{"formula": "the gas-phase dissociation FeCl2(CO)4 → FeCl(CO)4 + Cl", "xc": "PBE0-D3(BJ)//ωB97X-D3(BJ)", "remark": "not checked against measurements; the double hybrid and the other functionals disagree", "bond dissociation energy (BDE) at 0 K [eV]": 2.40}
{"formula": "gas-phase dissociation Ta(OMe)4 → Ta(OMe)3 + OCH3", "xc": "B2GP-PLYP-D3(BJ)//ωB97X-D3(BJ)", "remark": "not checked against measurements", "bond dissociation energy (BDE) at 0 K [eV]": 3.83}